compound, case, method, remark, result
gaseous ZnEtPh, name: ethyl(phenyl)zinc, r2SCAN-D4//ωB97X-D3(BJ), not checked against measurements; the ion is at best metastable, EA_ad -0.14 eV; first VDE of the corresponding monoanion 0.67 eV
gaseous CF3CH2I, "name: 1,1,1-trifluoro-2-iodoethane", ωB97M-V//ωB97X-D3(BJ), not checked against measurements, EA_ad 1.09 eV
gaseous MnH(CO)5, name: pentacarbonylhydridomanganese, B2GP-PLYP-D3(BJ)//ωB97X-D3(BJ), not checked against measurements, EA_ad 0.63 eV; first VDE of the corresponding monoanion 2.30 eV
gaseous GaCl2(py), name: dichloro(pyridine)gallium, ωB97M-V//ωB97X-D3(BJ), not checked against measurements, AEA (anion consists of loosely bound fragments) 2.46 eV
gaseous Fe(CO)3(PH3), name: tricarbonyl(phosphine)iron, B2GP-PLYP-D3(BJ)//ωB97X-D3(BJ), not checked against measurements; the double hybrid and the other functionals disagree; a ground state's spin is unsure; spin-contaminated, EA_ad 3.56 eV
gaseous dmae, name: 2-dimethylaminoethoxyl radical, B2GP-PLYP-D3(BJ)//ωB97X-D3(BJ), -, EA_ad 1.82 eV
gaseous B(iPr)Cl2, name: dichloro(isopropyl)borane, ωB97M-V//ωB97X-D3(BJ), not checked against measurements, EA_ad 0.05 eV; first VDE of the corresponding monoanion 1.09 eV
gaseous AlCl2(SMe2), name: dichloro(dimethyl sulfide)aluminium, ωB97M-V//ωB97X-D3(BJ), not checked against measurements, AEA (anion consists of loosely bound fragments) 1.85 eV
gaseous Si(CF3)F, name: fluoro(trifluoromethyl)silicon, PBE0-D3(BJ)//ωB97X-D3(BJ), this method's mean absolute error is over its lab check's limit, EA_ad 1.51 eV
gaseous ScH(NHMe), name: hydrido(methylamido)scandium, ωB97M-V//ωB97X-D3(BJ), not checked against measurements, EA_ad 0.62 eV
gaseous SiF(OMe), name: fluoro(methoxo)silicon, ωB97M-V//ωB97X-D3(BJ), not checked against measurements; the ion is at best metastable, EA_ad -0.13 eV; first VDE of the corresponding monoanion 0.21 eV
gaseous AsI2, name: arsenic diiodide, B2GP-PLYP-D3(BJ)//ωB97X-D3(BJ), not checked against measurements; a ground state's spin is unsure, EA_ad 2.01 eV
gaseous RuCp, name: (cyclopentadienyl)ruthenium, CCSD(T)//ωB97X-D3(BJ), not checked against measurements; a ground state's spin is unsure, EA_ad 0.55 eV; first VDE of the corresponding monoanion 1.03 eV
gaseous SeH(SiH3), name: hydrido(silyl)selenium, r2SCAN-D4//ωB97X-D3(BJ), not checked against measurements; the ion is at best metastable, EA_ad -0.09 eV; first VDE of the corresponding monoanion 1.40 eV
gaseous GaMe2(CH2SiMe3), name: dimethyl(trimethylsilylmethyl)gallium, PBE0-D3(BJ)//ωB97X-D3(BJ), not checked against measurements; the ion is at best metastable, EA_ad 0.01 eV; first VDE of the corresponding monoanion 0.78 eV
gaseous AlMe2Cl, name: chlorodimethylaluminium (DMAC), PBE0-D3(BJ)//ωB97X-D3(BJ), not checked against measurements, EA_ad 0.40 eV; first VDE of the corresponding monoanion 1.32 eV
gaseous Hf(OEt)4, name: tetraethoxohafnium, PBE0-D3(BJ)//ωB97X-D3(BJ), not checked against measurements; the ion is at best metastable, EA_ad -0.70 eV; first VDE of the corresponding monoanion 1.19 eV
gaseous MoO2Cl(NH2), name: amidochlorodioxomolybdenum, PBE0-D3(BJ)//ωB97X-D3(BJ), not checked against measurements; a structure keeps a stray imaginary mode, EA_ad 1.81 eV; first VDE of the corresponding monoanion 2.74 eV
gaseous AlHEt2, name: diethylhydridoaluminium, ωB97M-V//ωB97X-D3(BJ), not checked against measurements; the ion is at best metastable, EA_ad -0.01 eV; first VDE of the corresponding monoanion 0.67 eV
gaseous CoCp(CO), name: carbonyl(cyclopentadienyl)cobalt, r2SCAN-D4//ωB97X-D3(BJ), not checked against measurements, EA_ad 1.07 eV; first VDE of the corresponding monoanion 1.54 eV
gaseous AgI, name: silver monoiodide, r2SCAN-D4//ωB97X-D3(BJ), not checked against measurements, EA_ad 1.68 eV
gaseous Ru(OH)3, name: trihydroxoruthenium, r2SCAN-D4//ωB97X-D3(BJ), not checked against measurements; a ground state's spin is unsure, EA_ad 1.23 eV; first VDE of the corresponding monoanion 1.29 eV
gaseous SiMe3(O2CH), name: (formato)trimethylsilane, PBE0-D3(BJ)//ωB97X-D3(BJ), not checked against measurements; the ion is at best metastable, EA_ad -0.85 eV; first VDE of the corresponding monoanion 1.40 eV
gaseous Ni(iPr-amd), "name: (N,N'-diisopropylacetamidinato)nickel", r2SCAN-D4//ωB97X-D3(BJ), not checked against measurements; lacks the spin-orbit correction, EA_ad (rearranged anion structure) 0.54 eV
gaseous SiF3(OiPr), name: trifluoro(isopropoxy)silane, r2SCAN-D4//ωB97X-D3(BJ), not checked against measurements; the ion is at best metastable; a dipole-bound anion wouldn't show in this basis, EA_ad -0.54 eV
gaseous CH2CN, name: cyanomethyl radical, r2SCAN-D4//ωB97X-D3(BJ), this method's mean absolute error is over its lab check's limit, EA_ad 1.38 eV
gaseous Mo(NtBu)Me2, name: (tert-butylimido)dimethylmolybdenum, r2SCAN-D4//ωB97X-D3(BJ), not checked against measurements; a ground state's spin is unsure, EA_ad 0.64 eV; first VDE of the corresponding monoanion 0.62 eV
gaseous P2H4, name: diphosphane, CCSD(T)//ωB97X-D3(BJ), not checked against measurements; the ion is at best metastable, EA_ad -0.31 eV; first VDE of the corresponding monoanion 0.63 eV
gaseous BH3(OMe2), name: (dimethyl ether)trihydridoboron, ωB97M-V//ωB97X-D3(BJ), not checked against measurements; the ion is at best metastable; a dipole-bound anion wouldn't show in this basis, AEA (anion consists of loosely bound fragments) -0.53 eV
gaseous CHClCCl, -, ωB97M-V//ωB97X-D3(BJ), not checked against measurements, AEA (anion consists of loosely bound fragments) 2.97 eV
gaseous nPr, name: propyl radical, ωB97M-V//ωB97X-D3(BJ), the ion is at best metastable, EA_ad -0.07 eV
gaseous HCOF, name: formyl fluoride, r2SCAN-D4//ωB97X-D3(BJ), not checked against measurements; the ion is at best metastable, EA_ad -0.42 eV; first VDE of the corresponding monoanion 0.83 eV